DFT results

[r2SCAN] Rb3KBi4O12 in P4/mmm: shear modulus of elasticity = 81 GPa, E-modulus = 193 GPa
[PBEsol] orthorhombic Nb3CAs in No. 63: shear modulus of elasticity = 87 GPa, E-modulus = 230 GPa
[r2SCAN+rVV10] tetragonal NdBiTe in No. 129: shear modulus of elasticity = 35 GPa, E-modulus = 88 GPa
[r2SCAN+rVV10] monoclinic LaBN2 in No. 4: shear modulus of elasticity = 59 GPa, E-modulus = 153 GPa
[r2SCAN] orthorhombic BiInS3 in No. 62: shear modulus of elasticity = 18 GPa, E-modulus = 47 GPa
[r2SCAN+rVV10] orthorhombic BiScO4 in No. 65: shear modulus of elasticity = 79 GPa, E-modulus = 206 GPa
[r2SCAN] monoclinic CdInGaGeN4 in No. 7: shear modulus of elasticity = 77 GPa, E-modulus = 201 GPa
[r2SCAN] trigonal AlMoO3 in No. 162: shear modulus of elasticity = 72 GPa, E-modulus = 185 GPa
[r2SCAN] rhombohedral Co4Sn6Te3S3 in No. 148: shear modulus of elasticity = 54 GPa, E-modulus = 132 GPa
[r2SCAN] hexagonal NbMoC2 in No. 194: shear modulus of elasticity = 154 GPa, E-modulus = 400 GPa
[r2SCAN] orthorhombic MgZnSb2 in No. 29: shear modulus of elasticity = 23 GPa, E-modulus = 59 GPa
[r2SCAN] tetragonal SnSiSe4 in No. 82: shear modulus of elasticity = 12 GPa, E-modulus = 29 GPa
[r2SCAN+rVV10] tetragonal LaSbSe in No. 129: shear modulus of elasticity = 37 GPa, E-modulus = 95 GPa
[r2SCAN] CuBe4Al in F-43m: shear modulus of elasticity = 118 GPa, E-modulus = 273 GPa
[r2SCAN+U] monoclinic LiNiO2 in No. 11: shear modulus of elasticity = 87 GPa, E-modulus = 215 GPa
[r2SCAN+U] monoclinic LiCu3Hf2O6 in No. 12: shear modulus of elasticity = 36 GPa, E-modulus = 96 GPa